{"formula": "Ti3Se5S", "case": "sheet, +0.5% biaxial strain in its plane", "xc": "GFN1-xTB (tight binding)", "E(ε) − E(0) [meV per atom]": 0.212, "average in-plane stress σ2D (+ tensile, − compressive) [N/m]": 0.209}